Calculated properties

r2SCAN predicts that Zn-doped Σ7 (21-30)[0001] symmetric tilt grain boundary of hcp Ru (one segregated atom for every 0.61 nm² of boundary) (remark: this method missed its lab check) has a solute segregation energy to the lowest-energy site from a substitutional site in bulk Ru (negative if bound) of -0.92 eV. r2SCAN predicts that Ti at the coincidence interface of Ru(0001) with Ta-terminated WC-type TaN(0001) (substituting on the most open Ru site, one solute atom per 1.01 nm², matched at 16:13 surface cells, rotated by 13.9°, TaN strained by 2.2% and 2.2%) (remark: not checked against measurements; an idealized interface, with no sites tried inside the TaN) has an impurity segregation energy with respect to the substitutional position in bulk Ru (negative = attractive) of 0.13 eV. r2SCAN gives interfacial Ag in the Ru(0001)/β-Si3N4(0001) coincidence-lattice supercell (most compressed Ru site substituted (one solute per 1.58 nm²), 25:3 commensurate cells, misorientation 30°, Si3N4 strains 2.6% and 2.6%) (remark: not checked against measurements; an idealized interface, with no sites tried inside the Si3N4) an impurity segregation energy with respect to the substitutional position in bulk Ru (negative = attractive) of -0.13 eV. r2SCAN gives W impurity at the coincidence-matched Ru(0001)/Ta(110) (bcc) heterointerface (Γ = 1/0.76 atoms/nm², 6:5 interface supercell, twisted by 19.5°, Ta lattice strained 0.2% and -1.8%) (remark: not checked against measurements; an idealized interface, with no sites tried inside the Ta) a solute segregation energy to the lowest-energy site from a substitutional site in bulk Ru (negative if bound) of -0.10 eV.